Calculated properties

crystal & space group & theory & enthalpy of mixing ΔH$_{mix}$ from the F$\bar{4}$3m end members CePt$_{4}$In and LaPt$_{4}$In [meV atom⁻¹] \\
\hline
LaCe3Pt16In4 & P-43m & GGA-PBEsol & 1.834 \\